Ta(NH3)F5* → Ta(NH2)(HF)F4* on the N-terminated ε-TaN(10-11) surface by optB88-vdW//rev-vdW-DF2 (remark: the same calculation in rev-vdW-DF2 missed its lab check; the barrier may be far too high, as the path may not begin at the reactant's lowest pose; only an estimate, as no saddle converged) → activation barrier from the adsorbed reactant 2.56 eV
freestanding (001)-oriented HfO2 thin film 6 cation layers thick, cut from the ferroelectric orthorhombic Pca2_1 phase, polarization axis c, +1.5% applied biaxial strain, adsorbate-free, faces identified by their as-cleaved polarity by r2SCAN on r2SCAN+rVV10 geometries (remark: not checked against measurements; the film left that phase as it relaxed, and what it became depends on the search) → excess energy per surface area (mean of both faces, relative to the equally strained crystal) 1.592 J/m², energy relative to the bulk monoclinic (P21/c) phase without strain 524.0 meV per cation, vacuum level at the polarization's positive face minus that at its negative face 0.00 eV
CH3C(CH2)CH2 adsorbed on Mo(111) by rev-vdW-DF2 → net Bader charge on the adsorbate -0.71 e, work function change on adsorption (one adsorbate per 1.2 nm²) -0.38 eV, highest harmonic wavenumber of the adsorbate 3060 cm-1
wurtzite GaN (space group P63mc, No. 186), vacancy–oxygen defect pair (VN–ON), q = 0 by DFT (r2SCAN) (remark: such values missed their lab check) → initial-state N 1s binding-energy shift from the perfect crystal (mean over 2 atoms 4.8 Å from the defect's centre) -0.19 eV
amorphous In-Zn mixed oxide with a molar In-to-Zn ratio of 1:5, O atom (neighbours Zn at 1.95 Å (which has 4 O), Zn at 2.04 Å (5 O), In at 2.15 Å (5 O), In at 2.24 Å (4 O); 2.93 Å from the defect) at an O vacancy holding one H (charge -1; as H on metal; the missing O was bonded to 3 In; nearest metals In at 2.1 Å, In at 2.1 Å, In at 2.3 Å, In at 3.5 Å and Zn at 3.5 Å) by DFT (r2SCAN) (remark: such values missed their lab check; a learned potential made the glass; it may ionize in a larger cell; metals trap two of the electrons, and in HSE06 such forms are almost never as stable as charge +1; the sign means little, as η is near 1) → quadrupole coupling C_Q of ¹⁷O 1.58 MHz, field-gradient asymmetry η 0.85
ZrO2 with an amorphous structure, reaction Zr-O + H2O → Zr-OH + H-O of one molecule with one Zr-O bond, attack at the Zr of one ZrO7 unit, 2.02 Å bond taken as typical, leaving O shared by 3 Zr at 107° and 145° to this bond by r2SCAN on r2SCAN+rVV10 geometries (remark: barely checked against measurements; a learned potential made the glass; other bonds change too; probably about 0.2 eV too low, to judge by coupled cluster on molecules; the search is unsure in glasses with a metal; the attacked bond doesn't fully break) → transition-state energy (relative to the free gas and the empty glass) 1.59 eV
isolated Ru adatom on Co(0001) with 25% Zn in the top layer by transition-state theory on r2SCAN+rVV10 with RPBE's prefactor (remark: not checked against measurements; the added element's arrangement is assumed) → rate per path of hopping in the easiest direction (25 °C) 0.014 s⁻¹, rate per path of hopping in the easiest direction (100 °C) 9.7 s⁻¹, rate per path of hopping in the easiest direction (250 °C) 17000 s⁻¹, rate per path of hopping in the easiest direction (400 °C) 1.1e+06 s⁻¹
cleavage of chlorine from surface-bound SiCl3OH, with SiCl2OH and Cl both staying adsorbed, on tetragonal WSi2(112) terminated by silicon by r2SCAN+rVV10//rev-vdW-DF2 (remark: not checked against measurements) → reaction energy (each species adsorbed separately) -1.44 eV
HF-mediated Si–N bond scission in the SiCN model cluster Si(CH3)3-NHSiH3 in water, plus 3 explicit H2O, etchant conc. 1 M, proceeding associatively by PBE0-D3(BJ)/SMD//B3LYP-D4 (remark: this method missed its lab check; the change with temperature is unreliable; ωB97M-V's Si-N barriers are far below those from measured etch rates) → log10 of the Eyring rate per bond in s⁻¹ (80 °C, 1 mol/L of etchant) 4.5
4H-SiC (space group P63mc, No. 186), oxygen–fluorine defect pair (O_i–F_C), 4H polytype, charge 0, spin 1/2, on the quasi-cubic site of C, about Cs symmetry, nucleus: Si with 4 C at 1.87 to 1.90 Å, 3.06 Å from the atom with the most spin by r2SCAN on HSE06 geometries (remark: probably depends on the cell's size; the isotropic part lacks core polarization) → isotropic ²⁹Si hyperfine coupling a -27.2 MHz, axial ²⁹Si hyperfine coupling b (A∥ = a + 2b) -2.15 MHz
anion dissociation (MoCl3I⁻ → MoCl2I + Cl⁻, gas phase) by ωB97M-V//ωB97X-D3(BJ) (remark: not checked against measurements) → dissociation energy at 0 K 2.79 eV
gas-phase dissociative electron attachment e⁻ + TaF5(NMe3) → TaF5⁻ + NMe3 by r2SCAN-D4//ωB97X-D3(BJ) (remark: not checked against measurements) → thermochemical threshold energy at 0 K 0.34 eV
amorphous TiO2 with 4.1 OH per nm², reaction butanal → butanal* (bound by its C and its O), 1.46 nm² cell by ωB97M-V//r2SCAN+rVV10 (remark: not checked against measurements; one patch of a glass that a learned potential made) → reaction energy (from the separated reactants to the adsorbed products) -0.76 eV
diamond-cubic Ge, zinc interstitial (Zn_i), spin-polarized, total moment 1 μB at charge state +1 and 0 μB at charge state 0 by hybrid DFT (HSE06) (remark: such energies were too low in their lab check) → vertical emission energy if radiative (electron capture at charge +1) 0.34 eV, vertical photoionization energy (electron release from charge 0) 0.36 eV, vertical emission energy if radiative (hole capture at charge 0) 0.43 eV, vertical photoionization energy (hole release from charge +1) 0.45 eV
N-for-O substitution in amorphous In-Zn oxide with 1 In to every 1 Zn, at an O site with original bond lengths of 1.97, 1.98 and 2.02 Å (Zn–O) and 2.21 Å (In–O) by DD-PBE0 (remark: a learned potential made the glass; not checked against measurements, and a related check on crystals missed; a single hole may be bound too weakly; one site in one model) → transition level below conduction band (+1/0) 0.76 eV, transition level below conduction band (0/-1) 0.97 eV, transition level above valence band (+1/0) 1.77 eV, transition level above valence band (0/-1) 1.57 eV
an isolated pair of neutral Ni and Tl atoms, lowest electronic state found, classical scattering by the repulsive part of the potential, by centre-of-mass energy by scalar-relativistic MP2 (remark: not checked against measurements; less sure, as one determinant describes the pair poorly; far from CCSD(T), as second order isn't enough) → momentum-transfer cross section (at 100 eV) 4.68 Å², momentum-transfer cross section (at 300 eV) 3.00 Å²
cubic SiC (3C, F-43m) with 3.7% of the silicon atoms replaced by phosphorus (1.8×10²¹ cm⁻³), periodic neutral impurities, r2SCAN lattice of the undoped host, spin-orbit coupling neglected by LAK on r2SCAN geometries (remark: the same calculation in HSE06 missed its lab check) → theoretical change in the band gap (undoped host with as many electrons in jellium) -0.060 eV, optical effective mass (undoped host with as many electrons in jellium) 0.385 m_e, unscreened plasma energy (undoped host with as many electrons in jellium) 2.53 eV
bixbyite In2O3 (space group Ia-3, No. 206), tungsten–carbon defect pair (WIn–CO), C1-symmetric defect with net charge +3 by HSE06 at r2SCAN's lattice → bond length C-O (at the defect) 1.489 Å
C substituting for one Ru atom at a depth of 2.2 Å in Ru/Si-terminated RuSi(110) (CsCl structure), optimized geometry has C off its nominal site by BEEF-vdW on rescaled rev-vdW-DF2 geometries (remark: the same calculation in rev-vdW-DF2 missed its lab check on pure metals; metastable, as the impurity lies lower away from the site) → substitution energy (C taken from gaseous CH4 minus 2 H2, Ru returned to solid Ru) 5.08 eV, segregation energy (from the like site 4.2 Å deep, negative if this site is favored) -0.20 eV
amorphous In-Ga-Zn oxide (In:Ga:Zn = 2:1:1), H atom (of a hydroxyl; nearest O at 0.987 and 1.78 Å; its O has Zn at 1.97 Å (which has 4 O), In at 2.23 Å (6 O), In at 2.30 Å (5 O)) at interstitial H (charge -1; as a hydroxyl; nearest metals Zn at 2.5 Å, Ga at 2.8 Å, In at 2.8 Å, In at 3.0 Å and In at 3.0 Å) by LAK on r2SCAN geometries (remark: such values missed their lab check, which had only other elements; a learned potential made the glass; it may ionize in a larger cell; metals trap two of the electrons, and in HSE06 such forms are almost never as stable as charge +1) → quadrupole coupling C_Q of ²H 0.227 MHz, field-gradient asymmetry η 0.01
gaseous ZrCp⁻, triplet, anion of: (cyclopentadienyl)zirconium by PBE0-D3(BJ)//ωB97X-D3(BJ) (remark: the singlet is spin-contaminated, so the true gap is probably about twice this) → electronic energy of the singlet relative to the triplet 0.37 eV
adsorbed SiBrI3 on Si-terminated C54-TiSi2(111) by rev-vdW-DF2 → zero-point energy change on adsorption 0.01 eV, net Bader charge on the adsorbate -0.10 e, work function change on adsorption (one adsorbate per 1.36 nm²) -0.15 eV, highest harmonic wavenumber of the adsorbate 429 cm-1
amorphous Al2O3 with 7.2×10¹⁴ OH/cm², reaction C2H5S* + H* → EtSH at a full inhibitor layer of ethanethiol (bound by EtSH + OH* → C2H5S* + H2O; 4.5 per nm²), surface cell area 1.11 nm² by ωB97M-V//r2SCAN+rVV10 (remark: r2SCAN+rVV10 missed its lab check on layers' densities and losses; an unconfirmed saddle; one patch of a glass that a learned potential made; the slab has a lower form) → activation barrier 0.90 eV
amorphous SiO2 with 4.1×10¹⁴ OH/cm², reaction O-H* + HfI4 → O-HfI3* + HI at a full inhibitor layer of trimethoxy(propyl)silane (bound by Si(nPr)(OMe)3 + H* → SiC5H13O2* + CH4O; 2.8 per nm²), less one molecule per cell,, surface cell area 1.45 nm² by r2SCAN+rVV10 (remark: not checked against measurements; one patch of a glass that a learned potential made; the slab has a lower form) → transition-state energy (relative to the separated reactants) -0.70 eV, activation barrier (from the adsorbed state) 0.68 eV, shift of the transition-state energy by the inhibitor (inhibited less uninhibited surface, each at its best site) 0.11 eV, reaction energy (from the separated reactants to the adsorbed products) -1.06 eV, reaction energy (from the separated reactants to the separated products) -0.77 eV